DFT results

Ag5Si (Amm2), +3% uniaxial strain along [100]
functional: PBEsol
N(E) within ~0.2 eV of E_F: 0.310 states/eV per atom
elastic strain energy: 3.961 meV/atom
uniaxial normal stress (compression negative): 2.703 GPa

B2 RuV
functional: BLYP
N(E) within ~0.2 eV of E_F: 1.966 states/eV per atom
average v_F: 2.702 10⁵ m/s

Y3AgCd2 (P-3m1)
functional: HSEsol
N(E) within ~0.2 eV of E_F: 0.623 states/eV per atom

Zr2S (P6_3/mmc), at 10 GPa
functional: PBEsol
N(E) within ~0.2 eV of E_F: 0.453 states/eV per atom

TiTeSe2 (Pm), +3.6% uniaxial strain along [100]
functional: rev-vdW-DF2
remark: doubtful: the average over energy may be far from the value at the Fermi level itself, and can even change the other way
N(E) within ~0.2 eV of E_F: 0.229 states/eV per atom

Mn3Ta5 (P4/mmm), +1.5% strain applied along the [001] axis
functional: PBEsol
N(E) within ~0.2 eV of E_F: 0.376 states/eV per atom
elastic strain energy: 2.878 meV/atom
uniaxial normal stress (compression negative): 4.203 GPa

SnCoCuAg (Pmmm)
functional: optB88-vdW
N(E) within ~0.2 eV of E_F: 0.730 states/eV per atom
average v_F: 3.318 10⁵ m/s

Mg4La3Sr (P4/mmm)
functional: PBEsol
N(E) within ~0.2 eV of E_F: 1.034 states/eV per atom
arithmetic mean of the Voigt and Reuss shear moduli: 19.43 GPa
Hill-averaged Young's modulus: 48.53 GPa
C11: 69.30 GPa
C12: 0.32 GPa
C13: 27.10 GPa